DFT results

RbKGe2H6 (Pm) was studied in DFT-HSE06, where its Debye temperature (elastic) equals 200.9 K.

Mn4Co8ZnIn3 (Pm-3m) (+1% biaxial strain in the (110) plane) was studied in DFT-r2SCAN, where its average DOS within approximately ±0.4 eV of the Fermi level equals 0.903 states/eV per atom, its near-EF spin polarization equals -47.79 % and its maximum spin magnetic moment on a single atom equals 3.629 Bohr magnetons.

Within DFT-HSE06, Ag2HgGeSeTe3 (P1) (remark: doubtful: a label or description may not fit the structure that was computed) is found to have a calculated VBM–CBM gap of 0.4 eV.

Within AM05, CaSeF (C2/m) is found to have a V/N of 21 Å³ per atom.